First-principles data

BaPtBi (P-6m2), gap: HSE06, wavelength: 365, period: 100, width: 30, height: 150 by PBEsol, with independent particles => n_film(365 nm) 2.37, extinction coefficient κ of the film at a wavelength of 365 nm 2.04
Mn3FeGe2 (Amm2), gap: HSE06, wavelength: 365, period: 100, width: 30, height: 150 by r2SCAN, with independent particles => n_film(365 nm) 2.61, extinction coefficient κ of the film at a wavelength of 365 nm 2.46
rock salt YN, gap: own, wavelength: 365, period: 100, width: 30, height: 150 by r2SCAN, with independent particles => n_film(365 nm) 2.58, extinction coefficient κ of the film at a wavelength of 365 nm 0.90
TiNb2C3 (C2/m), gap: HSE06, wavelength: 365, period: 100, width: 30, height: 150 by PBEsol, with independent particles => n_film(365 nm) 3.77, extinction coefficient κ of the film at a wavelength of 365 nm 2.73
Gd4AsSe3 (R-3m), gap: HSE06, wavelength: 365, period: 100, width: 30, height: 150 by r2SCAN, with independent particles => n_film(365 nm) 2.42, extinction coefficient κ of the film at a wavelength of 365 nm 0.86
Ca2TiRuO6 (P21/c), gap: HSE06, wavelength: 365, period: 100, width: 30, height: 150 by r2SCAN, with independent particles => n_film(365 nm) 2.42, extinction coefficient κ of the film at a wavelength of 365 nm 1.05
Sr3LaNb3O12 (R3), gap: G0W0, wavelength: 365, pitch: 164, height: 292 by r2SCAN with the gap of G0W0 from r2SCAN, with independent particles => n_film(365 nm) 2.19, extinction coefficient κ of the film at a wavelength of 365 nm 0.00
Tm3Fe2Ge3 (Cmcm), gap: HSE06, wavelength: 365, period: 100, width: 30, height: 150 by PBEsol, with independent particles => n_film(365 nm) 2.47, extinction coefficient κ of the film at a wavelength of 365 nm 2.22
Zr2Co2In (P4/mbm), gap: HSE06, wavelength: 365, period: 100, width: 30, height: 150 by r2SCAN, with independent particles => n_film(365 nm) 2.64, extinction coefficient κ of the film at a wavelength of 365 nm 3.22
Mg2Co2In (P4/mbm), gap: own, wavelength: 365, period: 100, width: 30, height: 150 by r2SCAN with the gap of VASP's r2SCAN, with independent particles => n_film(365 nm) 2.20, extinction coefficient κ of the film at a wavelength of 365 nm 3.31
YFe2Ge2 (I4/mmm), gap: HSE06, wavelength: 365, period: 100, width: 30, height: 150 by r2SCAN, with independent particles => n_film(365 nm) 2.59, extinction coefficient κ of the film at a wavelength of 365 nm 2.07
HfGeVO6 (P2/c), gap: HSE06, wavelength: 365, period: 100, width: 30, height: 150 by r2SCAN+U with the gap of HSE06, with independent particles => n_film(365 nm) 2.34, extinction coefficient κ of the film at a wavelength of 365 nm 0.10
Pd4Cu (I4/mmm), gap: HSE06, wavelength: 365, period: 100, width: 30, height: 150 by PBEsol, with independent particles => n_film(365 nm) 1.44, extinction coefficient κ of the film at a wavelength of 365 nm 2.85
NbTe2 (P63mc), gap: HSE06, wavelength: 365, period: 100, width: 30, height: 225 by r2SCAN, with independent particles => n_film(365 nm) 3.96, extinction coefficient κ of the film at a wavelength of 365 nm 2.06
AgZn3V4O12 (R-3), gap: own, wavelength: 365, period: 100, width: 30, height: 150 by r2SCAN+U, with independent particles => n_film(365 nm) 2.54, extinction coefficient κ of the film at a wavelength of 365 nm 1.26
ZnAl2 (P-3m1), gap: HSE06, wavelength: 365, period: 100, width: 30, height: 300 by r2SCAN+D4, with independent particles => n_film(365 nm) 0.69, extinction coefficient κ of the film at a wavelength of 365 nm 4.57
CoSn2 (I4/mcm), gap: HSE06, wavelength: 365, period: 100, width: 30, height: 150 by r2SCAN, with independent particles => n_film(365 nm) 4.17, extinction coefficient κ of the film at a wavelength of 365 nm 3.78
Pd2CrSe4 (C2/m), gap: HSE06, wavelength: 365, period: 100, width: 30, height: 150 by r2SCAN, with independent particles => n_film(365 nm) 1.95, extinction coefficient κ of the film at a wavelength of 365 nm 2.08
CaAgSb (Pnma), gap: own, wavelength: 365, period: 100, width: 30, height: 150 by r2SCAN, with independent particles => n_film(365 nm) 2.74, extinction coefficient κ of the film at a wavelength of 365 nm 2.97